DFT results

Formula; Symmetry; Case; Method; Remark; Result
Rh0.25Ir0.75O2; P4_2/mnm, #136; chemically disordered alloy; r²SCAN; -; "mean nearest-neighbour Ir–O distance 1.97 Å; mean nearest-neighbour Rh–O distance 1.99 Å"
Nb0.778Ta0.222Ge2; P6_222, #180; chemically disordered alloy; r²SCAN; -; volume 16 Å³ per atom
yttrium metaborate (YB3O6); Ibam, #72; Cl substituting for O (ClO), 8j, frac. coords. 0.07 0.16 0; HSE06; -; "(+/−) charge transition level above the VBM 4.84 eV; (+/−) charge transition level below the CBM 2.09 eV"
Rb3Ac2BiS6; C2/m; Rb on Ac's site; r2SCAN+rVV10 with HSE06 band edges; further charges may be stable; "no. of unpaired e⁻ (charge 0) 0.00; no. of unpaired e⁻ (charge -1) 1; no. of unpaired e⁻ (charge -2) 0.00"
Sc3IrZn3Ge2(11-20); P-62m, #189; top layer 2 Zn, then IrGe2; r²SCAN; -; WF 4.5 eV
Ba2NiOsO6(110); Fm-3m, #225; top layer 2 O, then Ba2NiOsO2; r²SCAN; -; WF 4.4 eV
Ti2Pd2AlSb; I-42d; interstitial H, in the growth that favours it most; r2SCAN with HSE06 band edges; -; formation energy with the Fermi level at midgap 0.96 eV
cubic zirconium oxide sulfide; -; neutral missing S atom (VS), S-rich limit; r²SCAN; -; "formation energy before relaxation 4.03 eV; net moment change 0.0 μB"